DFT results

* monoclinic Cr3Se4 (space group C2/m), (20-1) surface, ending in Se over Cr: r2SCAN meta-GGA surface energy per unit area 0.36 J/m2
* CuMg<sub>4</sub>O<sub>5</sub> (copper magnesium oxide) (space group I4/mmm), (101)-oriented surface, a half-occupied layer of Cu termination above O: r2SCAN meta-GGA surface energy per unit area 2.33 J/m2
* Ba<sub>3</sub>Mg<sub>2</sub>Sb<sub>4</sub> (barium magnesium antimonide) (space group C2/m), (001)-oriented surface, Ba termination above Sb: r2SCAN+rVV10 surface energy per unit area 0.72 J/m2
* CoSO4 (space group Cmcm), (110) surface, ending in O over S and 2 O: r2SCAN+U surface energy per unit area 0.79 J/m2